[DD-PBE0] one N atom replacing one O atom in amorphous Ga-Zn oxide (Ga:Zn atomic ratio 1:1), O site, d(Ga–O) = 1.88, 1.88, 1.97 Å in the defect-free cell (remark: a learned potential made the glass; not checked against measurements, and a related check on crystals missed; a single hole may be bound too weakly; one site in one model): transition level below conduction band (+1/0) = 2.31 eV, transition level below conduction band (0/-1) = 1.87 eV, transition level above valence band (+1/0) = 2.13 eV, transition level above valence band (0/-1) = 2.57 eV
[DD-PBE0] interstitial oxygen in amorphous InGaZnO₄ quenched at 270 K/ps, at a site where it rests at charge 0 as a peroxide ion, with O bonded to Ga at 1.84 Å, Zn at 2.01 Å, and O bonded to In at 2.13 Å (remark: a learned potential made the glass; not checked against measurements, and a related check on crystals missed; a single hole may be bound too weakly; one site in one model; a lower form of another sort isn't counted): transition level below conduction band (0/-1) = 1.15 eV, transition level below conduction band (-1/-2) = 1.68 eV, transition level above valence band (0/-1) = 2.14 eV, transition level above valence band (-1/-2) = 1.61 eV